an O vacancy near the interface of amorphous ZrO2 on amorphous Al2O3, 0.6 Å into the amorphous ZrO2 from interface 2, at a site bonded to 1 Al + 3 Zr by hybrid DFT (HSE06) (remark: one site in one model; shallow levels aren't counted; a nearby site is lower; a lower state of another sort isn't counted; a lower structure may be missing) => stable charge with the Fermi level at the VBM of amorphous ZrO2 2 e, stable charge with the Fermi level at the CBM of amorphous ZrO2 0.00 e